1. SnMoTe4 (space group P2/m): LDA cell volume per atom 27.8 Å³ per atom
2. In$_2$SeS (space group Pmn2$_1$), biaxial ε$_∥$ = -0.8%, (001) plane: r2SCAN effective mass of electrons 0.31 m₀
3. In$_2$ClBr, 2D slab, ε$_{biax}$ = +2% in plane: r2SCAN calculated bandgap 2.81 eV
4. Ag2CuSn (space group P3m1): PET-MAD-S 1.6 (machine-learned potential) stiffness matrix element C44 17.13 GPa, ν$_{VRH}$ 0.403, longitudinal sound speed in the polycrystalline material 3.393 km s⁻¹, aggregate shear-wave velocity V$_S$ 1.366 km s⁻¹, Debye temperature from elastic constants 175.6 K
5. hafnium diselenide, 2D slab: PBEsol E$_{vac}$ − E$_{VBM}$ 6.34 eV
6. WNb3 (space group P4/mmm), +0.8% biaxial strain in the (100) plane: revPBE DOS within ~0.2 eV of E$_F$ 1.162 states/eV per atom, elastic strain energy 1.290 meV/atom, average in-plane stress (σ$_{xx}$ + σ$_{yy}$)/2 (tensile > 0) 1.508 GPa
7. nickel: LDA bulk modulus B$_0$ 255 GPa [observed: bulk modulus = 190 GPa (adiabatic)]
8. Mn$_6$ZnSnC$_2$ (space group P4/mmm): MACE-MPA-0 (machine-learned potential) bulk modulus B$_0$ 127 GPa
9. NbMo3S8 (space group Pmm2): PBE (remark: doubtful) DOS within ~0.4 eV of E$_F$ 0.237 states/eV per atom
10. HfTi$_3$N$_4$ (space group C2/m), biaxial ε$_∥$ = -1%, (100) plane: r2SCAN a 10.16 Å, b 3.026 Å, lattice parameter c 5.257 Å, density ρ 7.879 g/cm3, mean nearest-neighbor separation 2.111 Å, minimum first-shell distance around N 2.082 Å
11. InSe, sheet, +1.6% uniaxial strain in its plane, at right angles to a shortest lattice vector: SevenNet-0 (machine-learned potential) elastic strain energy 0.972 meV/atom, in-plane uniaxial stress (+ tensile, − compressive) 0.549 N/m
12. Pb$_2$CGe (space group P$\bar{4}$m2): PBEsol cell volume per atom 24.7 Å³ per atom
13. TaSiCSn (space group P3m1): PBE DOS within ~0.2 eV of E$_F$ 0.700 states/eV per atom
14. CuTlSe2 (space group I-42d): PW91 calculated bandgap 0.00 eV
15. HfWN$_2$ (space group P$\bar{6}$m2): SevenNet-l3i5 (machine-learned potential) cell volume per atom 11.3 Å³ per atom
16. lithium aluminum disulfide (space group P3m1): PBEsol (remark: doubtful) mean nearest-neighbor separation 2.229 Å, mean distance between the aluminum site and the 4 closest atoms 2.316 Å